Crystal & Symmetry & Case & Functional & Result \\
\hline
Ba2Pd3AgSb4 & P-4m2 & neutral Pd vacancy (4-fold site), 30-atom cell & r²SCAN & electronic DOS in a window of about ±0.4 eV centered on the Fermi energy 0.435 states/eV per atom \\
Y2AgSn & P4/mmm & neutral Sn vacancy, 32-atom cell, from the pure elements & PBEsol & formation energy 2.39 eV \\
VPtGa & I4mm & - & HSEsol & calculated bandgap energy 0.00 eV \\
SrPdAgSi2 & I-4m2 & (100) surface, 6.5 Å film & r²SCAN & surface energy σ 1.07 J/m² \\
CoPt3Ni2 & C2/m & (100) surface, 6.5 Å film & PBEsol & surface energy σ 1.93 J/m² \\
ScMn2Ga4 & I4/mmm, No. 139 & - & PBEsol & electronic DOS in a window of about ±0.4 eV centered on the Fermi energy 0.584 states/eV per atom; near-EF spin polarization 5.81 %; max. atomic spin moment ms 2.047 μB \\
SrPd2Sb & Pmmn, No. 59 & - & HSE06 & calculated bandgap energy 0.00 eV \\
Hg4TeSO8 & P2, No. 3 & 2D sheet, 1 layer & rev-vdW-DF2 & VBM depth below vacuum 7.17 eV \\